First-principles data

Q: What does r2SCAN+rVV10 give for GeMnO4 (C2/m)?
A: The O-site bond length averaged over the 3 nearest neighbours is 1.904 Å.

Q: What does HSE06+D3 give for As2Br2OSe (Pm)?
A: The O-site bond length averaged over the 3 nearest neighbours is 2.058 Å.